DFT results

amorphous SiO2 surface with a coverage of 4.1 OH/nm², etch step (*O)SiF3 + SF4(g) → *OSF3 + SiF4(g) (SF4 breaking the last Si-O back bond; once the site has reacted with 2 HF), Si center with bond distances of 1.56, 1.57 and 1.57 Å to F and 1.60 Å to O before reaction, 1.60 Å bond cleaved, 1.45 nm² simulation cell by HSE06-D3(BJ)//r2SCAN+rVV10 (remark: r2SCAN+rVV10 missed its lab check on barriers; one patch of a glass that a learned potential made; one site of one small amorphous model; the surface is metastable, as it has a lower form) → barrier height ΔE‡ above the adsorbed pre-reaction complex 0.67 eV, barrier height relative to the separated reactants 0.25 eV, E_a,rev (from an intermediate) 0.15 eV